Simulation summary

compound & case & method & remark & oxygen K-edge photoabsorption cross section at peak 1 of 3 [Mb] & cross section at the 2nd of 3 maxima in the O K-edge NEXAFS [Mb] & O K-edge absorption cross section at the 3rd of 3 peaks [Mb] \\
\hline
am-InGaZnO$_{4}$ & O atom (neighbours Ga at 1.90 Å (which has 4 O), In at 2.24 Å (5 O), In at 2.25 Å (6 O), In at 2.37 Å (5 O)), defect-free, melt-quenched sample 3, broadened by 1 eV, energy scale aligned to the experimental peak of ZnO & r2SCAN with a full core hole & not checked against measurements; a learned potential made the glass & 1.14 & 0.83 & 0.33 \\